Formula & Space group & Case & Theory & Result \\
\hline
ZrNb$_2$V$_3$N$_6$ & P3m1 & +1% strain applied along the [0001] axis & RPBE & volume 10 Å3/atom \\
CrOCl & - & sheet & DFT-PBEsol & conduction band minimum below the vacuum level 4.9 eV \\